Q: What does r2SCAN+rVV10 with HSE06 band edges give for the point defect Y_Cd in CdTe (remark: this method missed its lab check)?
A: The highest stable defect charge state is 1 e and the lowest stable charge state q is 0.00 e.

Q: What does DD-RSH-CAM give for the point defect Auᵢ in HfZrO₄ [No. 4] (alloy with an ordered atomic arrangement) (remark: a lower state may be missing; the carriers may be the host's own; a charge may not be stable; a further charge may be stable; this method missed its lab check)?
A: The highest stable defect charge state is 4 e.

Task: estimate the r2SCAN with HSE06 band edges result for Pt on Al's site in InAl3As4 [P-43m] (an ordered alloy).
Answer: highest stable defect charge state 1 e and lowest stable charge state q -2 e

Q: What does HSE06 give for the point defect Bi_Zn in cubic MgZn₃Se₄ [No. 215] (alloy with an ordered atomic arrangement) (remark: a charge may not be stable; a lower state may be missing; a further charge may be stable)?
A: The highest stable defect charge state is 2 e.

Task: estimate the DD-RSH-CAM result for the point defect K_Al in normal spinel MgAl₂O₄.
Answer: highest stable defect charge state 2 e and lowest stable charge state q -2 e

Task: estimate the r2SCAN+rVV10 with HSE06 band edges result for Ag on As's site in monoclinic As2Se3 [P21/c] (on the 4e site with 3 Se neighbours at a mean 2.42 Å) (remark: a further charge may be stable).
Answer: highest stable defect charge state 2 e and lowest stable charge state q -2 e

Q: What does DD-RSH-CAM give for Gd on Ti's site in anatase TiO2 [I41/amd] (remark: a further charge may be stable; this method missed its lab check)?
A: The highest stable defect charge state is 2 e and the lowest stable charge state q is -1 e.

Q: What does DD-RSH-CAM give for Li on Bi's site in rhombohedral Bi2Se3 [R-3m] (remark: this method missed its lab check)?
A: The highest stable defect charge state is 0.00 e and the lowest stable charge state q is -2 e.

Q: What does HSE06 give for the point defect Crᵢ in cubic Al₈SbAs₇ [No. 216] (alloy with an ordered atomic arrangement) (remark: a lower state may be missing; a charge may not be stable; a further charge may be stable; this method missed its lab check)?
A: The highest stable defect charge state is 2 e.

Q: What does HSE06 give for the point defect Pᵢ in cubic Zn₄SeS₃ [No. 215] (alloy with an ordered atomic arrangement) (remark: a lower state may be missing; a further charge may be stable; this method missed its lab check)?
A: The highest stable defect charge state is 3 e and the lowest stable charge state q is -1 e.

Task: estimate the HSE06 result for the point defect Ir_Al in cubic Ga₇AlAs₈ [No. 216] (alloy with an ordered atomic arrangement) (remark: a charge may not be stable).
Answer: highest stable defect charge state 2 e

Q: What does HSE06 give for Nb adatom on free-standing monolayer 2H-MoS₂?
A: The most positive thermodynamically stable charge is 2 e and the minimum stable defect charge q_min is 0.00 e.

Task: estimate the HSE06 result for the point defect Ge_Al in luzonite Ga₃AlAs₄ [No. 215] (alloy with an ordered atomic arrangement) (remark: this method missed its lab check).
Answer: highest stable defect charge state 1 e and lowest stable charge state q 0.00 e

Task: estimate the HSE06 result for interstitial K in Al7BN8 [Cm] (an ordered alloy) (remark: a lower state may be missing; the carriers may be the host's own; a further charge may be stable; this method missed its lab check).
Answer: highest stable defect charge state 1 e

Task: estimate the r2SCAN+rVV10 with HSE06 band edges result for Pt on Al's site in AlSb [F-43m].
Answer: highest stable defect charge state 1 e and lowest stable charge state q -2 e

Task: estimate the HSE06 result for the Ni adatom on freestanding 1L-WSe₂ (2H, biaxial strain ε = +4%).
Answer: most positive thermodynamically stable charge 1 e and minimum stable defect charge q_min 0.00 e